Task: estimate the MACE-MPA-0 (machine-learned potential) result for aluminum arsenate [Cmmm].
Answer: bulk modulus B 203 GPa
In experiments on AlAsO4 (trigonal, P3121), the bulk modulus is 36 GPa.